DFT results

an O vacancy with added S near the interface of amorphous La2O3 on amorphous SiO2 (1.8 Å into the amorphous La2O3 from interface 1) was studied in DFT-HSE06 (remark: one site in one model; a metastable level; the glass itself may hold the carrier; includes a wider rearrangement of the stack; its depth differs with its charge; a broken-symmetry spin state; this method missed its lab check), where its trap energy ET − EV for the -1/-2 transition, with respect to the a-La₂O₃ valence band equals 4.63 eV. oxygen vacancy near the a-La₂O₃/a-HfO₂ interface (5.7 Å into the amorphous La2O3 from interface 1, at a site bonded to 4 La) was studied in HISS (remark: one site in one model; a metastable level in HSE06; the glass itself may hold the carrier; the defect moves or rebonds away from this site; not converged with the cell's size; a lower structure may be missing; the same calculation in HSE06 missed its lab check), where its trap energy ET − EV for the +2/0 transition, with respect to the a-La₂O₃ valence band equals 4.68 eV.